Computed values

We ran PBEsol ΔSCF on HSE06 geometries on a Si atom (bonded to 1 O at 1.64 Å, 1 N at 1.74 Å and 2 Si at 2.34 to 2.36 Å; bonded to the added O; 1.2 Å into the Si from the interface) at a regular Si-Si bond with added O (charge 0; 1.1 Å into the Si from the interface) in a stack of crystalline Si(001) with a nitrided SiO2 overlayer (remark: atoms' shifts narrowly missed their lab check; one small model of the interface; the frozen core made Si's shifts 12% too large in test molecules) and found that its Si 2p core-level shift relative to the same atom in the defect-free structure is 0.57 eV, its Si 2p chemical shift due to initial-state effects, relative to the same atom in the defect-free system is 0.19 eV and its final-state relaxation contribution to the Si 2p BE shift vs. the same atom with no defect is 0.38 eV.